Formula	Case	Method	Remark	b(⁹¹Zr) (axial hf coupling, A∥ = a + 2b) [MHz]
monoclinic zirconium dioxide	arsenic substitutional on zirconium, charge -2, spin 1/2, about C1 symmetry, nucleus: Zr with 7 O at 2.06 to 2.28 Å, 3.16 Å from the atom with the most spin	DD-PBE0 on HSE06 geometries	this charge is never the stable one; the isotropic part lacks core polarization	0.38